AuIn2 in Fm-3m, cubic | PBEsol (remark: doubtful) | ρ_calc 10.13 g cm⁻³ [expt.: density = 10.3 g/cm³]